Computed values

compound & space group & case & theory & remark & result \\
\hline
clean Ir(111) surface & - & I atom (bonded to Ti, and to 3 Ir of the surface) of intact adsorbed TiI4, surface concentration Γ = 0.98 nm⁻² & r²SCAN on r²SCAN+rVV10 geometries & partly dissociated, with a bond stretched by over 18%; at best metastable, as a reacted form is lower & ground-state Bader charge of I -0.17 e; QTAIM charge of I in the presence of the core hole, including the hole's charge 0.05 e; adsorbate's uptake of Bader electrons in response to core ionisation (overstates the charge transfer) 0.86 \\
bare GaN(10-10) & - & I atom (bonded to Si, and to Ga of the surface; one of 2 alike) of intact adsorbed SiH2I2, coverage 1.01 per nm² & r²SCAN on r²SCAN+rVV10 geometries & at best metastable, as a reacted form is lower & ground-state Bader charge of I -0.49 e; QTAIM charge of I in the presence of the core hole, including the hole's charge 0.09 e; adsorbate's uptake of Bader electrons in response to core ionisation (overstates the charge transfer) 0.22 \\
IrSi & Pnma & interstitial I, most stable site, I takes a site of Si and pushes that atom out, I next to 6 Ir and 3 Si, host Si displaced off the lattice sites & r2SCAN & - & QTAIM atomic charge q(I) 0.30 e; I Bader volume 18.7 Å³ \\
TiSi & Pnma & I migration by the interstitial mechanism, at rest I takes a site of Si and pushes that atom out, at the highest saddle for diffusion in three dimensions, I next to 3 Si and 4 Ti, host Ti displaced off the lattice sites & r2SCAN & - & QTAIM atomic charge q(I) -0.91 e; I Bader volume 22.4 Å³ \\
nickel & Fm$\bar{3}$m & I$_{\mathrm{i}}$ diffusion, ferromagnetic, at rest I takes a site of Ni and pushes that atom out, at the highest saddle for diffusion in three dimensions, I next to 8 Ni, host Ni displaced off the lattice sites & RPBE & - & QTAIM atomic charge q(I) 0.09 e; I Bader volume 16.9 Å³; local magnetic moment on I 0.01 μB; defect-induced change in the total magnetic moment -4.0 μB \\
aluminum & Fm$\bar{3}$m & I–vacancy complex, I at a site neighboring 12 Al & r2SCAN & - & QTAIM atomic charge q(I) -1.32 e; I Bader volume 28.3 Å³ \\